First-principles data

monoclinic RbKBa₄Bi₂O₁₀ [C2/m, no. 12] was studied in PBEsol+D3(BJ) (remark: doubtful), where its hole mass (harmonic mean over directions) equals 1.833 m_e.

Within r2SCAN+D3(BJ), rhombohedral ThOI₂ [R3m, no. 160] is found to have a hole mass (harmonic mean over directions) of 0.526 m_e.